{"formula": "amorphous InGaZnO4 of low density (4.75 g/cm³)", "case": "O atom (bonded to 1 Ga and 2 Zn at 1.81 to 1.91 Å), defect-free, quenched sample 1", "xc": "r2SCAN with semicore states", "remark": "such values missed their lab check; a learned potential made the glass", "quadrupole coupling C_Q of ¹⁷O [MHz]": 5.59}